First-principles data

1. α-cristobalite SiO2(101) with 4.9 single silanols per nm², reaction O-H* + Si(OEt)4 + H2O → O-Si(OEt)3* + EtOH + H2O (first ligand exchange), 1.63 nm² cell: r²SCAN+rVV10 product bond length r(Si–O) for the newly formed bond 1.62 Å